First-principles data

When ZrW2O8 in P-3m1 is calculated with vdW-DF-cx+U, the mean electron effective mass is 0.80 electron masses. We ran SCAN+rVV10 on V2Pd in Fd-3m and found that its density of states within about 0.2 eV of the Fermi level is 1.013 states/eV per atom and its energy relative to the P4/nmm structure is 106.4 meV/atom. We ran PET-OMAD-S (machine-learned potential) on TaMn in Pm-3m, cubic (remark: without LO-TO splitting) and found that its highest zone-center phonon frequency is 219 cm⁻¹. We ran GAM on Al4PAs2Sb in P-42m, tetragonal and found that its mean electron effective mass is 0.18 electron masses. We ran HISS on K3BAsP in Cc, monoclinic (remark: doubtful: it includes the strain energy of another functional's geometry) and found that its energy of mixing from K3BP2 and K3BAs2 in the C2/c structure is -0.412 meV/atom. We ran PET-OMat-S+D3(BJ) (machine-learned potential) on wolframite-type ScTaO4 in P2/c, monoclinic (+1% uniaxial strain along [100]) and found that its volume is 11.8 Å³ per atom. When KLiCdO2 in P3m1, trigonal is calculated with PET-MAD-S 1.6 (machine-learned potential), the shear modulus (Hill average) is 32.02 GPa, the Young's modulus (Hill average) is 82.34 GPa, the elastic constant C11 is 99.67 GPa, the elastic constant C12 is 40.94 GPa, the elastic constant C13 is 44.00 GPa and the elastic constant C33 is 122.9 GPa. When TiWAl in Cmcm, orthorhombic is calculated with HSE06, the volume is 15.6 Å³ per atom.